Simulation summary

La3In4Cl (I4/mcm), -3% (100) biaxial strain by PET-OMat-S (machine-learned potential) -> energy relative to the unstrained cell 19.05 meV/atom, mean in-plane stress, positive in tension -3.765 GPa
LiNbO3-type ZnTiO3, +0.5% axial strain in the [1-100] direction by rigid-ion Morse (force field) -> energy relative to the unstrained cell 0.223 meV/atom, uniaxial stress, positive in tension 1.423 GPa
Ta2O5 (Cmmm), -1% axial strain in the [010] direction by LDA -> energy relative to the unstrained cell 1.265 meV/atom, uniaxial stress, positive in tension -2.878 GPa
Mg2ZnO3 (C2/m), -3% (001) biaxial strain by rigid-ion Morse (force field) -> energy relative to the unstrained cell 19.89 meV/atom, mean in-plane stress, positive in tension -11.92 GPa
TiSi2O6 (C222), +0.75% (001) biaxial strain by MACE-MPA-0 (machine-learned potential) -> energy relative to the unstrained cell 0.571 meV/atom, mean in-plane stress, positive in tension 0.772 GPa
WSSe (P-6m2), -0.8% (0001) biaxial strain by PBE+D3(BJ) -> energy relative to the unstrained cell 2.299 meV/atom, mean in-plane stress, positive in tension -2.272 GPa
ordered Hf0.25Ti0.75O2 (Cmmm), +4.5% equibiaxial strain in (010), other strain components zero by PET-OMat-S (machine-learned potential) -> energy relative to the unstrained cell 74.76 meV/atom, mean in-plane stress, positive in tension 21.28 GPa
Mo4SSe5Te2 (P3m1), +1.6% (0001) biaxial strain by PET-OMat-S+D3(BJ) (machine-learned potential) -> energy relative to the unstrained cell 6.623 meV/atom, mean in-plane stress, positive in tension 3.175 GPa
ordered Ni3Ge0.5Si0.5 (P4/mmm), uniaxial ε_[001] = +2%, ε⊥ = 0 by PET-OMat-S (machine-learned potential) -> energy relative to the unstrained cell 3.962 meV/atom, uniaxial stress, positive in tension 5.596 GPa
ordered Mg0.375Zn0.625O (Cm), -1.5% (100) biaxial strain by PET-MAD-S 1.6+D3(BJ) (machine-learned potential) -> energy relative to the unstrained cell 3.498 meV/atom, mean in-plane stress, positive in tension -3.274 GPa
ZnTe, +0.5% (110) biaxial strain by PET-OMat-S (machine-learned potential) -> energy relative to the unstrained cell 0.390 meV/atom, mean in-plane stress, positive in tension 0.401 GPa
PdNi3Si4 (Pm), +0.75% (001) biaxial strain by PET-OMat-S (machine-learned potential) -> energy relative to the unstrained cell 1.019 meV/atom, mean in-plane stress, positive in tension 1.632 GPa
hcp Au (P63/mmc), -0.8% biaxial strain in the (11-20) plane by PBE (remark: doubtful) -> energy relative to the unstrained cell -0.515 meV/atom
hexagonal La2O3 (P-3m1), uniaxial ε_[0001] = +2%, ε⊥ = 0 by PBE+D3(BJ) -> energy relative to the unstrained cell 2.728 meV/atom, uniaxial stress, positive in tension 2.553 GPa
Ga4TeSeS2 (P3m1), uniaxial ε_[1-100] = +2%, ε⊥ = 0 by optB88-vdW -> energy relative to the unstrained cell 2.458 meV/atom, uniaxial stress, positive in tension 1.611 GPa
CaCu5-type YCu5, -1.5% (0001) biaxial strain by LDA -> energy relative to the unstrained cell 4.204 meV/atom, mean in-plane stress, positive in tension -3.243 GPa
Ni5S8 (C2/m), -2% (001) biaxial strain by MACE-MPA-0 (machine-learned potential) -> energy relative to the unstrained cell 5.194 meV/atom, mean in-plane stress, positive in tension -2.678 GPa
Ruddlesden-Popper Ba2SnO4 (I4/mmm), -1.2% (001) biaxial strain by CHGNet 0.3.0+D3(BJ) (machine-learned potential) -> energy relative to the unstrained cell 2.109 meV/atom, mean in-plane stress, positive in tension -1.849 GPa
FeCoNi (Amm2), -1.5% (001) biaxial strain by PBEsol (remark: doubtful) -> energy relative to the unstrained cell 4.485 meV/atom
MnFePd (I4mm), +1.2% shear, axes [001] and [100] by MACE-MPA-0 (machine-learned potential) (remark: doubtful: it relaxed to a cell whose proportions differ from the given one's by over 8%) -> energy relative to the unstrained cell 0.558 meV/atom, shear stress 1.077 GPa
h-BN (P63/mmc), +0.75% shear strain between [11-20] and [1-100] by rev-vdW-DF2 -> energy relative to the unstrained cell 0.541 meV/atom, shear stress 2.564 GPa
ZnI2O6 (P21), -0.75% (001) biaxial strain by PET-MAD-S 1.6 (machine-learned potential) -> energy relative to the unstrained cell 0.337 meV/atom, mean in-plane stress, positive in tension -0.504 GPa
Pt6GeSi2 (P-62m), +2% (0001) biaxial strain by PET-OMat-S (machine-learned potential) -> energy relative to the unstrained cell 3.537 meV/atom, mean in-plane stress, positive in tension 2.096 GPa
Cd2OS (P3m1), +3.6% (0001) biaxial strain by PBEsol -> energy relative to the unstrained cell 14.69 meV/atom, mean in-plane stress, positive in tension 3.182 GPa